With r²SCAN+D3(BJ), we obtain for a 2D slab of AsO<sub>2</sub> in Pnma (number of layers: 1) a cleavage energy of 0.97 J m⁻².
With PBEsol, we obtain for a neutral La vacancy in Al<sub>7</sub>GaLa<sub>2</sub> in P-4m2 (supercell size: 30 atoms) a DOS within ~0.4 eV of E<sub>F</sub> of 0.435 states/eV per atom.
Calculations on TiNbSe4 in C2/m with r²SCAN-L (remark: doubtful: it includes the strain energy of another functional's geometry) yield a formation enthalpy of -0.83 eV/atom.
Calculations on Mo<sub>2</sub>BaF<sub>8</sub>(010) in Immm (12.5 Å thick film) with r²SCAN+D3(BJ) (remark: not the ground state) yield a largest atomic spin magnetic moment of 1.930 μ_B.